Calculated properties

## a-InGaO (In:Ga = 1:1), In atom (bonded to 6 O at 2.08 to 2.42 Å), defect-free, melt-quenched sample 4
r²SCAN with semicore states results
remark: such values missed their lab check, which had only other elements; a learned potential made the glass
¹¹⁵In quadrupolar coupling constant C_Q: -286 MHz

## antiparallel SnSe2 homobilayer with the stacking sequence AbC CbA, compressive normal stress of 2 GPa across the layers, letters run bottom to top, capital letters denote anions
rev-vdW-DF2 results
remark: not checked against measurements; sensitive to the choice of valence shells
ΔE (ΔH) relative to AbC AcB stacking: 248.52 meV per unit cell
interlayer gap Δz between the interfacial atomic planes: 3.497 angstrom

## surface reaction BH2_ads → BH_ads + H_ads on single-crystal Ir(211)
r²SCAN+rVV10//rev-vdW-DF2 results
remark: not checked against measurements
reaction energy E_rxn, non-interacting separate adsorbates: -0.90 eV

## α-Al2O3, H_i, most stable configuration of each charge state
HSE06 hybrid DFT results
remark: not checked against measurements
change in defect formation energy at -1.5% volumetric strain under hydrostatic deformation, charge state -1, Fermi level at the VBM: 125 meV
change in defect formation energy at +1.5% volumetric strain under hydrostatic deformation, charge state -1, Fermi level at the VBM: -125 meV
ΔE_form (-2% biaxial strain, (001) plane, q = -1, EF at VBM): 505 meV
ΔE_form (+2% biaxial strain, (001) plane, q = -1, EF at VBM): -701 meV
formation enthalpy change of the defect in charge state -1 with uniaxial loading along [100] to -1% strain, preferred orientation, Fermi energy at the valence-band edge: 84 meV
formation enthalpy change of the defect in charge state -1 with uniaxial loading along [100] to +1% strain, preferred orientation, Fermi energy at the valence-band edge: -127 meV

## VHfSi (P4/nmm), r2SCAN-optimized geometry
GGA-PBEsol results
G/A (ballistic) across (001): 0.289 ×10¹⁵ S/m²
G/A (ballistic) across (100): 0.547 ×10¹⁵ S/m²
G/A (ballistic) across (110): 0.479 ×10¹⁵ S/m²
G/A (ballistic) across (101): 0.503 ×10¹⁵ S/m²
G/A (ballistic) across (111): 0.469 ×10¹⁵ S/m²

## GeH4 on amorphous HfO2 with 6.7 OH/nm², molecular adsorption, coverage 0.84 nm⁻²
rev-vdW-DF2//r²SCAN+rVV10 results
remark: not checked against measurements; one small patch, and a learned potential made the glass
E_ads (negative for stable adsorption): -0.32 eV

## OH⁻-mediated Si–Si scission of Si(GeH3)2(OH)-SiH3 (a cluster representing SiGe) in aqueous medium, 1 M etchant, 3 more waters treated explicitly, associative channel
ωB97M-V/SMD//B3LYP-D4 results
remark: this method missed its lab check
Gibbs free energy of association of the separated reactants into the reactant complex at 25 °C: -14.8 kJ/mol
G(TS1) − G(separated reactants) for Si–O formation at 25 °C: 41.7 kJ/mol
free energy of intermediate 1 (adduct) at 25 °C with respect to the separated reactants: 2.7 kJ/mol
ΔG‡ of TS2 (Si–Si scission, 25 °C) measured from the separated reactants: 19.3 kJ/mol
Gibbs free energy change at 25 °C from the separated reactants to the second intermediate, with the bond broken and a new group bonded to the central atom: 2.8 kJ/mol
Gibbs free energy change at 25 °C from the isolated reactants to the third transition state (transfer of hydrogen): 4.8 kJ/mol

## an isolated pair of neutral Sc and Ni atoms, lowest electronic state found, relative to the separate atoms
scalar-relativistic Hartree-Fock results
remark: not checked against measurements
E_int at R = 1.1 Å: 42.31 eV
E_int at R = 1.2 Å: 27.24 eV
E_int at R = 1.3 Å: 18.22 eV
E_int at R = 1.4 Å: 13.00 eV
E_int at R = 1.5 Å: 9.961 eV
E_int at R = 1.6 Å: 7.867 eV

## amorphous phase of In-Ga-Zn-O with 1:2:1 cation stoichiometry, Zn atom (bonded to 4 O at 1.87 to 2.15 Å), defect-free, melt-quenched sample 4
LAK on r²SCAN geometries results
remark: such values missed their lab check; a learned potential made the glass
zinc-67 quadrupolar coupling C_Q: -37.8 MHz

## amorphous phase of In-Ga-Zn-O with 1:3:2 cation stoichiometry, Ga atom (bonded to 4 O; to 5 O without the defect; 2.33 Å from the defect) at an O vacancy holding one H (charge +1; as H on metal; the missing O was bonded to 3 Ga and 1 Zn; nearest metals Ga at 1.8 Å, Ga at 2.2 Å, Ga at 2.3 Å, Zn at 2.3 Å and Ga at 2.9 Å)
HSE06 on r²SCAN geometries results
remark: such values missed their lab check; a learned potential made the glass
⁷¹Ga quadrupole coupling constant (C_Q): 11.3 MHz

## undoped tetragonal Hf0.25Zr0.75O2 (P42/nmc) with charge-uncompensated vacancies on 4.69% of O sites, fully relaxed, single Zr24Hf8O61 SQS
r²SCAN+rVV10 results
theoretical density: 7.175 g/cm3
effective polar optical phonon frequency: 197 cm^-1

## an intermediate of the gas-phase ligand exchange ZrF4 + AlH(CH3)2 → ZrHF3 + Al(CH3)2F, singlet, with both the old and the new bonds
r²SCAN-D4//ωB97X-D3(BJ) results
remark: not checked against measurements
relative enthalpy ΔH at 298 K (isolated reactants taken as zero): -120.8 kJ/mol

## Mo(cyclo[CCHCHCHCHCH])(C6H6) on Mo(110)
rev-vdW-DF2 results
shortest molybdenum-molybdenum bond from adsorbate to surface: 2.41 angstrom
d(C_ads–Mo_surf), shortest: 2.14 angstrom
maximum Mo-C bond length within the adsorbate: 2.36 angstrom
largest C-C bond length inside the adsorbate: 1.49 angstrom

## pair of neutral Rh and La atoms in vacuum, state: lowest found, energy reference: free atoms
scalar-relativistic CCSD(T) results
remark: not checked against measurements
E_int at R = 1.3 Å: 55.29 eV
E_int at R = 1.4 Å: 31.42 eV

## the gas-phase dissociation AsI2⁻ → AsI + I⁻
ωB97M-V//ωB97X-D3(BJ) results
remark: not checked against measurements; a ground state's spin is unsure
dissociation energy at 0 K: 1.07 eV

## cubic Y2O3, Ni_Y, lattice site of multiplicity 8 and Wyckoff letter a, bonded to 6 O, bond lengths averaging 2.28 Å
HSE06 hybrid DFT results
remark: this charge state isn't settled
nearest-neighbour Ni–O distance, charge state +3: 1.84 angstrom
Ni off-site displacement, q = +3: 0.29 angstrom
nearest-neighbour Ni–O distance, charge state +1: 1.97 angstrom
Ni off-site displacement, q = +1: 0.00 angstrom
nearest-neighbour Ni–O distance, charge state 0: 2.01 angstrom
Ni off-site displacement, q = 0: 0.01 angstrom